Calculated properties

## pristine molybdenum (110) substrate, surface Mo atom (bonded to 10 Mo, and to Ti and I of the adsorbate; level with the adsorbate-free surface's top heavy atom; one of 4 alike) beside reacted TiI4 (split into I3Ti (on Mo) and I (on Mo)), adsorbate coverage of 0.89 per nm²
RPBE ΔSCF on r²SCAN+rVV10 geometries results
remark: its lab check passed, but had no case like this; other products may be lower
Mo 3d5/2 binding energy (referenced to the Fermi level, calibrated to one measured line): 227.57 eV
binding energy offset of the molybdenum 3d5/2 photoemission peak from the substrate's own peak: -0.33 eV